Simulation summary

Q: What does HSE06 on r2SCAN+rVV10 geometries give for a Pca2_1 Hf₀.₅Zr₀.₅O₂ (001) slab in vacuum (6 cation layers) (polar axis c, Hf and Zr in alternate planes, 1×2 cell, with 3 × (F⁻ added on the positive face and O replaced by F on the negative face) per 53 Å² cell) (remark: not checked against measurements)?
A: The energy of the crystal that it was cut from relative to the bulk monoclinic (P21/c) phase is 67.1 meV per cation.

Task: estimate the PBEsol on r2SCAN+rVV10 geometries result for a Pca2_1 ZrO₂ (001) slab in vacuum (6 cation layers) (polar axis c, with 1 H2O taken up on each face per 27 Å² cell, faces named by its polarization as cut) (remark: not checked against measurements).
Answer: energy of the crystal that it was cut from relative to the bulk monoclinic (P21/c) phase 52.3 meV per cation